According to DFT-r2SCAN, antipolar orthorhombic (Pbca) HfO2 with Ce on 12.5% of the cation sites, with the dopants filling adjacent cation planes in turn, normal to the polar phase's a axis (stress-free, Hf28Ce4O64 cell) (remark: not checked against measurements) has a ΔE vs. Pca2_1 of -10.4 meV per formula unit.
According to optB88-vdW//rev-vdW-DF2, the surface reaction cyclo[CH(SiI3)CHCHCHCH](ads) → Cp(ads) + SiI3(ads) on δ-Ni2Si(100) with Ni termination (b < a < c setting) (remark: not checked against measurements) has an energy change of the surface reaction, each species adsorbed on its own of -1.31 eV.
At the rev-vdW-DF2 level, the CHCH2CCCH/Rh(211) adsorption system shows a smallest bond length between C of the adsorbate and Rh of the surface of 2.00 Å, a longest intra-adsorbate C-H bond length of 1.11 Å and a length of the longest C-C bond within the adsorbed species of 1.52 Å.
At the HSE06 on r2SCAN geometries level, a Zn atom (bonded to 4 O; 3.24 Å from the defect) at interstitial H (charge -1; as H on metal; nearest metals In at 1.7 Å, Zn at 3.2 Å, Ga at 3.4 Å, Ga at 3.7 Å and Zn at 3.8 Å) in low-density amorphous structure of InGaZnO4 at 4.75 grams per cubic centimetre (remark: such values missed their lab check; a learned potential made the glass; usually not the lowest form at this charge) shows a C_Q(⁶⁷Zn) of 31.7 MHz.